DFT results

We ran r2SCAN on HSE06 geometries on Cu on Mg's site in MgO [Fm-3m] (charge 0, spin 1/2, about D4h symmetry, nucleus: Mg with 6 O at 2.09 to 2.17 Å, 4.2 Å from the atom with the most spin, mean of 2 alike) (remark: the isotropic part lacks core polarization) and found that its ²⁵Mg Fermi contact term a_iso is -1.55 MHz and its anisotropic ²⁵Mg hyperfine coupling constant b (A∥ = a + 2b) is -0.31 MHz.